Crystal	Symmetry	System	Functional	Calculated energy band gap [eV]
Zn2Hg2SSe3	P3m1	+0.8% biaxial strain in the (0001) plane	B3PW91	1.11
AuCuO2 (gold copper oxide)	R-3m, rhombohedral	on the lattice of YCuO2	DFT-HSE06	0.00
In5N2P2Sb	R3m, rhombohedral	at 4 GPa	LAK	0.00
intermetallic Ti6PtIn	Pm-3, cubic	-	DFT-PBEsol	0.00